Computed values

Rb3CoO4 in Imm2, orthorhombic by HSE06 hybrid DFT => calculated bandgap 3.02 eV